According to DFT (r2SCAN), Li6TaNb4VCo6Al6 (P1) has a mean bond length at the V site for 14-fold coordination of 2.712 Å.